1. C26H16CuN4O4 (space group P-1): r²SCAN+rVV10 slope of Eg versus pressure -26.8 meV/GPa, calculated volume deformation potential of the band gap aV 0.32 eV, calculated V(∂Eg^dir/∂V) 1.19 eV, bulk modulus B 11.9 GPa
2. CsLaO2 (space group R-3m): r²SCAN shifted to the HSE06 gap threshold energy for direct absorption of 1 per micrometer 4.16 eV, calculated optical absorption onset relative to Eg 0.18 eV, threshold energy for direct absorption of 10 per micrometer 5.65 eV, α at 589 nm (direct transitions only) 0.00 per μm, maximum theoretical PV efficiency for a 0.5-micrometer-thick absorber (direct absorption only) 0.0 %
3. orthorhombic Au₉Cu₂Ca₃ (space group #71): r²SCAN ratio of absorption cross-section to particle volume for a small sphere suspended in water at wavelengths of 400 to 700 nm 26 μm²/μm³, ratio of absorption cross-section to particle volume for a small sphere suspended in water at wavelengths of 700 to 1350 nm 4.6 μm²/μm³
4. tetragonal Zn₅Zr₄Mg (space group #123): r²SCAN modulus of elasticity in shear 38.9 GPa, Young modulus 103 GPa, transverse contraction ratio 0.32, density 6.54 g/cm3, bulk modulus B 97.4 GPa, elastic anisotropy index Aᵁ 2.2
5. monoclinic Zr₂Sc (space group #12): r²SCAN plasma frequency 2.60 eV, square root of the mean-square Fermi velocity 2.68 ×10⁵ m/s, ρλ 20.8 ×10⁻¹⁶ Ω m², plasma frequency along the direction where it is lowest 2.07 eV, largest intraband plasma frequency 3.02 eV, best-axis ρλ 15.8 ×10⁻¹⁶ Ω m²
6. monoclinic NiNbTaP (space group #11): r²SCAN color coordinate L* 76, CIELAB a* (+ red, − green) 2, CIELAB b* (+ yellow, − blue) 1, C* 2
7. cubic Pt₃LaS₄ (space group #223): HSE06 calculated bandgap 0.0 eV
8. C8H4MnO4 (space group P2/c): r²SCAN+rVV10 n(O 2p) per atom summed over filled states 4.8, centre of gravity of the occupied O 2p states with respect to the top of the valence band -4.80 eV